formula & space group & system & theory & remark & result \\
\hline
alpha-quartz SiO2 & P3221 & C on Si's site next to a vacancy of O, charge -1, spin 1/2, about C1 symmetry, nucleus: O with 2 Si at 1.60 to 1.62 Å, 2.81 Å from the atom with the most spin & DD-PBE0 on HSE06 geometries & - & a_iso(¹⁷O) -10.9 MHz; b(¹⁷O) in A∥ = a + 2b -3.02 MHz; eQV_zz/h at the ¹⁷O nucleus -5.13 MHz; spin-up minus spin-down electron count in the atom's Voronoi cell 0.019 electrons \\
tetragonal (P42/nmc) HfO2 with Ce on 6.25% of the cation sites & - & clamped to the polar phase's (111) plane at +1% biaxial strain, in its own lowest orientation, one quasi-random Hf30Ce2O64 cell & HSE06 on r2SCAN+rVV10 geometries & not checked against measurements; the tetragonal cell is distorted, and is tetragonal only on average; the atoms moved further after the cell was relaxed, which leaves some stress & computed band-gap energy (counting any defect levels) 4.07 eV \\
reaction MoHCp(CO)3* → MoH(cyclo[CCHCHCHCH])(CO)3* + H* on Mo(110) & - & - & harmonic transition-state theory on r2SCAN+rVV10//rev-vdW-DF2 & the same calculation in rev-vdW-DF2 missed its lab check on barriers; a much lower path may exist; it probably has a faster way to split & 200 °C forward rate constant, log10(k/s⁻¹) -3.5; 300 °C forward rate constant, log10(k/s⁻¹) -0.4; 400 °C forward rate constant, log10(k/s⁻¹) 1.8; log10 kb (s⁻¹ per site, unit coverages) at 300 °C -4.2; log10 of the reactive sticking probability at 300 °C 0.0 \\
gaseous WO2Br2 & - & name: dibromodioxotungsten & binary-encounter-Bethe (BEB) theory on Hartree-Fock orbitals with an ωB97M-V threshold & not checked against measurements; Hartree-Fock's electronic state may differ from DFT's & peak electron-impact total ionization cross section (TICS) 12.8 Å²; electron impact energy at maximum σ_ion 79 eV \\
aqueous cleavage of the Si-H bond of Si(OSiH3)3-H (a cluster model of silicon's native oxide) by F⁻ & - & 3 added explicit waters, c(etchant) = 1 mol/L, along the associative path & PBE0-D3(BJ)/SMD//B3LYP-D4 & this method missed its lab check; the change with temperature is unreliable & log10 of the reaction rate per bond in 1/s from the Eyring equation at 80 °C with 1 M etchant 0.0 \\
CHOH on Al-terminated θ-CuAl2(001) & - & - & optB88-vdW//rev-vdW-DF2 & the same calculation in rev-vdW-DF2 missed its lab check & formation energy (gas-phase references: CH4, H2O, H2) 0.80 eV \\
rutile SnO2 & P4_2/mnm & complex formed by a missing O atom and a Zn atom occupying a Sn lattice site, charge 0, atom: Sn with 5 O at 1.95 to 2.04 Å, 2.3 Å from the defect & r2SCAN & - & Sn Bader charge q (ground state) 2.48 e; change in Sn Bader charge relative to the perfect crystal -0.10 e \\
diamond-cubic Ge & - & substitutional Ni impurity, each chemical potential set to the energy per atom of the pure element & r2SCAN with HSE06 band edges & an unsure finite-size correction; not checked against measurements & defect formation energy at mid-gap 1.13 eV; preferred defect charge q with the electron chemical potential at mid-gap -1 e \\
the gas-phase ligand exchange WF6 + AlH(CH3)2 → WHF5 + Al(CH3)2F & - & - & ωB97X-D3(BJ) & - & entropy change of the reaction at 298 K and 1 bar 40.2 J/(mol K); reaction zero-point energy change ΔE_ZPE 3.7 kJ mol⁻¹ \\
Si–O bond cleavage in the silicon oxynitride cluster model Si(OSiH3)2(NH2)-OSiH3 by HF in aqueous solution & - & 3 added explicit waters, c(etchant) = 1 mol/L, along the associative path & ωB97M-V/C-PCM//B3LYP-D4 & this method missed its lab check; the change with temperature is unreliable; probably overstates the barrier, as another protonated group would leave first & log10 of the reaction rate per bond in 1/s from the Eyring equation at 80 °C with 1 M etchant 6.0 \\
Ti single atom on defective free-standing 1H-MoSe2 monolayer with one missing Mo atom & - & - & RPBE on r2SCAN+rVV10 geometries & the same calculation in r2SCAN+rVV10 missed its lab check & E_ads at the most favorable site, referenced to the isolated atom, positive for binding 10.66 eV; ΔE_min (ref. adatom on pristine sheet) -9.07 eV \\
thermal ALD of TiSi on Si-terminated TiSi(210) (axes b < c < a) from TiBr4, then Si2Cl6, then H2 & - & doses: 10 Pa for 2 s then 100 Pa for 10 s then 100 Pa for 10 s, with 5 s purges & a mean-field microkinetic model on RPBE//rev-vdW-DF2 (worse than guessing on published processes) & this model missed its lab check; no growth of TiSi; that may be false, as this functional puts deposition too far uphill; not yet steady & net growth per cycle (GPC) of Si at 300 °C 0.00 atoms/nm²; net growth per cycle (GPC) of Ti at 300 °C 0.00 atoms/nm² \\
XeF2/fluorinated rutile-TiO2(110) (F_t 5.2 nm⁻², F_br 5.2 nm⁻²) & - & molecular adsorbate, areal density 0.87 nm⁻² & RPBE-D3//r2SCAN+rVV10 & not checked against measurements; depends on the slab's thickness; the surface is metastable, as it has a lower form & electronic adsorption energy ΔE_ads, exothermic negative -0.19 eV \\
bare W(110) & - & WCl5 adsorbed on a full inhibitor layer of acetic acid (bound by AcOH → C2H3O2* + ½ H2; 7.4 per nm²), less one molecule per cell,, 1.48 nm² cell, gas at 10 Pa & transition-state theory on optB88-vdW//r2SCAN+rVV10 & not checked against measurements; each molecule is taken to wait as the bound ion; the adsorbed precursor is ionized, so this holds only at about one per cell; with estimated vibrations & log10 θeq of the intact molecule at 400 °C, neglecting reactions -3.3 \\
amorphous In-Ga-Zn oxide (In:Ga:Zn = 10:1:1) & - & O atom (bonded to 3 In and 1 Zn; 3.06 Å from the defect) at interstitial H (charge -1; as H on metal; nearest metals In at 1.7 Å, In at 2.2 Å, Zn at 2.3 Å, Zn at 3.4 Å and In at 3.5 Å) & LAK on r2SCAN geometries & such values missed their lab check; a learned potential made the glass; usually not the lowest form at this charge; includes a lasting rearrangement of the glass & ¹⁷O quadrupolar coupling constant C_Q 3.59 MHz \\
polar o-Hf0.5Zr0.5O2 with 6.25% of the cations replaced by Lu and 1.56% of the O sites left vacant as compensation & - & (111) thin film under +2% epitaxial strain, equal biaxial, one Hf15Zr15Lu2O63 SQS supercell, single-domain, Cartesian 1 along the longest lattice vector of the polar cell, 3 along +P with fluorite as the zero of polarization & r2SCAN+rVV10 & not checked against measurements & stress-form piezoelectric constant (e33) -1.22 C/m²; stress-form piezoelectric constant (e31) -2.06 C/m²; stress-form piezoelectric constant (e32) -1.75 C/m²; stress-form piezoelectric constant (e15) -0.30 C/m²; stress-form piezoelectric constant (e24) 0.71 C/m² \\
wurtzite GaN & P6_3mc & complex formed by the H interstitial and a missing Ga atom, charge -2, atom: N with 1 H at 1.04 Å and 3 Ga at 1.94 to 1.95 Å, 1.0 Å from the defect & r2SCAN ΔSCF & such values missed their lab check & N 1s core-level binding energy shift from the defect-free crystal -0.08 eV; initial-state term of ΔEB(N 1s) (defective minus perfect crystal) -0.50 eV; screening contribution to the N 1s binding-energy shift with respect to the pristine crystal 0.42 eV \\
amorphous 4:2:3 indium-gallium-zinc oxide & - & O atom (neighbours In at 2.10 Å (which has 6 O), In at 2.12 Å (6 O), In at 2.13 Å (6 O)), non-defective cell, melt-quench realization 1, spectrum broadened by 1 eV, photon energies calibrated using the experimental ZnO peak & r2SCAN with a full core hole & such values missed their lab check; a learned potential made the glass & O K-edge onset energy (σ = 0.25 Mb) 531.48 eV; centroid energy of the O K-edge absorption spectrum between 528 and 548 eV 538.05 eV; oxygen K-edge absorption peak energy (1st of 2 peaks) 533.0 eV; energy of the 2nd of 2 maxima in the oxygen K-edge X-ray absorption spectrum 538.4 eV \\
amorphous InGaZnO4 (cooled at 3 K/ps) & - & In atom (neighbours O at 2.04, 2.08, 2.17, 2.17 and 2.32 Å; nearest metal In at 3.15 Å; 4.93 Å from the defect) at an O vacancy (charge +1; the missing O was bonded to 1 In, 1 Ga and 2 Zn; nearest metals Zn at 1.9 Å, Ga at 2.0 Å, In at 2.5 Å, Zn at 2.9 Å and Ga at 3.7 Å) & LAK on r2SCAN geometries & a learned potential made the glass; this form is never the stable one in HSE06 & s-orbital spin population in the atom's PAW sphere 0.004 electrons; p component of the local spin magnetization in the PAW sphere 0.003 electrons; spin-up minus spin-down d occupation in the atom's PAW sphere 0.001 electrons \\
bare Si(100), with buckled dimers (p(2×2)) & - & surface Si atom (bonded to 3 Si, and to Mg of the adsorbate; level with the adsorbate-free surface's top heavy atom; one of 2 alike) beside intact adsorbed MgCp2, coverage 0.85 per nm² & r2SCAN+rVV10 & partly dissociated, with a bond stretched by over 18% & minimum bond distance r_min(Si–Si) 2.38 angstrom; max. Si-Si bond distance 2.44 angstrom; Si–Mg bond length to the adsorbate 2.72 angstrom \\
a 5-atom Pd cluster on bare WC(0001), ending in W & - & lowest form found, unreacted with the surface & PBEsol & the same calculation in r2SCAN+rVV10 missed its lab check; a larger cell may hold a lower, longer shape & energy per atom to break the cluster up completely into isolated adatoms on the surface 0.16 eV; binding energy of one atom to the rest of the adsorbed cluster, relative to an isolated adatom (positive if bound) 0.32 eV; E_form per atom (vs. bulk metal) -0.62 eV; Eb = (E_slab + n E_atom − E_cluster/slab)/n 5.06 eV; splitting energy into 3-atom + 2-atom adsorbed clusters 0.40 eV \\
CH3CO(ads) → CH3C(ads) + O(ads) on the Rh(211) surface & - & - & harmonic transition-state theory on rev-vdW-DF2 & this method missed its lab check on barriers & 200 °C forward rate constant, log10(k/s⁻¹) 2.6; 300 °C forward rate constant, log10(k/s⁻¹) 4.1; 400 °C forward rate constant, log10(k/s⁻¹) 5.2; log10 kb (s⁻¹ per site, unit coverages) at 300 °C 2.7 \\
thermal ALD of Ir on Ir(211) from Ir(cod)Cp, then H2O & - & doses: 10 Pa for 2 s then 100 Pa for 10 s, with 5 s purges, cod: 1,5-cyclooctadiene & a mean-field microkinetic model on rev-vdW-DF2 (worse than guessing on published processes) & this model missed its lab check; every site acts as a step edge in the model; the model has no sink for the precursor's carbon, so any that stays limits growth; rests on which adsorbates are assumed to crowd each other; the precursor may go on decomposing, so the real window may end far lower; the film may be impure & lowest deposition temperature within the ALD window, scanned from 50 to 400 °C 275 °C \\
16-formula-unit anatase TiO2 cell containing 2 In_Ti and 1 oxygen vacancy (V_O) & - & minimum-energy configuration among those sampled, fully optimized, Pm symmetry, axes as in undistorted anatase, ordered a ≤ b & r2SCAN+rVV10 & not checked against measurements; includes local shifts around the defects & mean Ti polar displacement along the a axis 0.014 angstrom; mean polar off-centring of titanium along the b axis 0.000 angstrom; average polar displacement of Ti along c 0.025 angstrom; formal-charge ionic polarization 4.2 μC/cm² \\
isolated Ir adatom at the B-type step (triangular microfacet) on Cu(111) & - & - & transition-state theory on r2SCAN+rVV10 & this method missed its lab check on barriers; the adatom is metastable, as it's lower once it enters or rearranges the surface; the prefactor is assumed, and may be tenfold off; only a scale, as the barrier is under 3 kT & push-out rate per path for descending the step at 25 °C 3.8e+11 s⁻¹; push-out rate per path for descending the step at 100 °C 5.3e+11 s⁻¹; push-out rate per path for descending the step at 250 °C 7.6e+11 s⁻¹; push-out rate per path for descending the step at 400 °C 9.4e+11 s⁻¹ \\
monoclinic HfO2 & P2_1/c & N interstitial, μ_tot(q = +2) = 1 μB, μ_tot(q = +1) = 0 μB & DD-r2SCAN & such values missed their lab check & PL FWHM (0 K, electron capture, initial charge +2) 0.47 eV \\
gaseous SiBr2 & - & name: dibromosilylene & r2SCAN-D4//ωB97X-D3(BJ) & - & IE_ad 8.99 eV \\
amorphous In-Ga-O with In:Ga = 1:5 & - & Ga atom (neighbours O at 1.83, 1.85, 1.88 and 1.90 Å; nearest metal Ga at 3.05 Å; 4.72 Å from the defect) at an O vacancy (charge +1; the missing O was bonded to 3 Ga; nearest metals Ga at 1.7 Å, Ga at 1.9 Å, Ga at 2.3 Å, In at 3.5 Å and Ga at 3.7 Å) & HSE06 on r2SCAN geometries & a learned potential made the glass; this form is never the stable one in HSE06 & s-orbital spin population in the atom's PAW sphere 0.002 electrons; p component of the local spin magnetization in the PAW sphere 0.003 electrons; spin-up minus spin-down d occupation in the atom's PAW sphere 0.001 electrons \\
charge-compensated Sb-doped tetragonal Hf0.5Zr0.5O2 (P42/nmc) with Sb on 6.25% of cation sites and vacancies on 1.56% of O sites & - & zero stress, one Hf15Zr15Sb2O63 special quasirandom structure (SQS) & LDA & not checked against measurements; the tetragonal cell is distorted, and is tetragonal only on average & ε∞ (mean) 5.48 \\
(110)-oriented rock-salt MgO/BeO superlattice & - & 4 and 2 cation planes in turn, stress-free, space group P21, pseudocubic axes a ≤ b, single domain at 0 K and fixed strain & PBEsol & not checked against measurements; r2SCAN+rVV10 misses the rise in permittivity seen in real (Be,Mg)O films & out-of-plane dielectric constant between fields of ±1 MV/cm 8.68; electric-field-induced polarisation along the stacking direction at 1 MV/cm 0.68 μC/cm²; stored energy density U at 1 MV/cm along the stacking direction 0.34 J/cm³ \\
gas-phase reaction Zn(NMe2)(OiPr) → Zn(OiPr) + NMe2 & - & - & ωB97M-V//PBE0-D3(BJ) & not checked against measurements & bond dissociation enthalpy at 298 K 280.6 kJ mol⁻¹; Gibbs free energy change of the reaction at 298 K and 1 bar 230 kJ mol⁻¹; Gibbs free energy change of the reaction at 500 K and 1 bar 193 kJ mol⁻¹; Gibbs free energy change of the reaction at 700 K and 1 bar 157 kJ mol⁻¹ \\
cubic GaAs & - & complex formed by the H interstitial and a missing Ga atom, charge 0, spin 1, about Cs symmetry, nucleus: As with 4 Ga at 2.45 to 2.48 Å, 4.08 Å from the atom with the most spin, mean of 2 alike & HSE06 & the ground state is unsure & CQ(⁷⁵As) 16.3 MHz; EFG asymmetry (Vxx − Vyy)/Vzz 0.45; spin-up minus spin-down electron count in the atom's Voronoi cell 0.045 electrons; s-orbital spin population in the atom's PAW sphere 0.002 electrons; integrated p spin density inside the atomic PAW sphere 0.025 electrons \\